Calculated properties

At the r2SCAN level, Mg$_{3}$IrPt$_{2}$ [Cmmm] shows a mean Bader charge (Mg) of 1.62 e, a mean Bader charge (Ir) of -1.73 e and a mean Bader charge (Pt) of -1.57 e.